Task: estimate the HSE06 ΔSCF on r2SCAN+rVV10 geometries result for an N atom (in C6H20GeHfN3O3; bonded to 2 C and Hf; one of 3 alike) of the adsorbed product of the step Ge-O-H* + Hf(NMe2)4 → Ge-O-Hf(NMe2)3* + HNMe2 (earlier: GeCl4 binds at O-H and loses Cl as HCl, then H2O replaces the grafted group's Cl with OH, releasing HCl (three times)) on α-cristobalite SiO2(101) slab with single (Q3) silanols at a coverage of 4.9 nm⁻² (coverage 0.61 per nm²) (remark: its lab check passed, but had no case like this; the product may have lower forms).
Answer: binding energy Eb of the nitrogen 1s level with respect to the vacuum level of the surface without adsorbates (calibrated to one measured line) 402.96 eV

Q: What does CCSD(T)//ωB97X-D3(BJ) give for the gas-phase DEA reaction RuO2I + e⁻ → RuOI⁻ + O (remark: not checked against measurements; a large triples correction)?
A: The reaction threshold energy from thermochemistry at 0 K is 2.71 eV.

Q: What does scalar-relativistic r2SCAN give for a single gas-phase pair of neutral Zn and Bi atoms (lowest electronic state found, relative to the separate atoms) (remark: not checked against measurements)?
A: The interatomic potential energy U(r) at r = 0.35 Å is 8672.0 eV, the interatomic potential energy U(r) at r = 0.4 Å is 5975.9 eV, the interatomic potential energy U(r) at r = 0.45 Å is 4235.0 eV, the interatomic potential energy U(r) at r = 0.5 Å is 3033.5 eV, the interatomic potential energy U(r) at r = 0.6 Å is 1604.1 eV and the interatomic potential energy U(r) at r = 0.7 Å is 909.0 eV.

Q: What does rev-vdW-DF2 give for F adatom on a freestanding GaS monolayer (remark: the same atoms are lower as another defect; not checked against measurements)?
A: The E_form (neutral, from F2 gas) is -1.42 eV.